Computed values

| crystal | space group | system | functional | remark | surface energy γ [J m-2] | observed |
|---|---|---|---|---|---|---|
| Al8Ir2V | Immm | (001) slab, 16.6-Å-thick slab | DFT-LDA | doubtful: it includes the strain energy of another functional's geometry | 2.20 | - |
| Co3GaSc2 | P6_3/mmc | (10-10) slab, 12.9-Å-thick slab | r2SCAN+rVV10 | doubtful: it includes the strain energy of another functional's geometry | 2.14 | - |
| InNiO3 | R3c | (11-20) slab, 7.8-Å-thick slab | GGA-PBEsol | - | 1.15 | - |
| PtNi2CuAl2 | P4mm | (110) surface, 8.2 Å film | WC | doubtful: it includes the strain energy of another functional's geometry | 1.87 | - |
| Pt | I4/mmm | (110) slab, 21.3-Å-thick slab | DFT-LDA | doubtful: it includes the strain energy of another functional's geometry | 1.93 | Pt (phase not stated): mean surface energy 2.28 J/m² (at melting point) |
| FeSbTe | P2_1/c | (001) slab, 11.7-Å-thick slab | r2SCAN meta-GGA | doubtful: it includes the strain energy of another functional's geometry | 0.83 | - |
| Ga2In3PSb4 | R3m | (11-20) slab, 4.4-Å-thick slab | r2SCAN meta-GGA | - | 0.32 | - |
| Ge2Mo | P6_222 | (11-20) slab, 8.8-Å-thick slab | TPSS | doubtful: it includes the strain energy of another functional's geometry | 1.51 | - |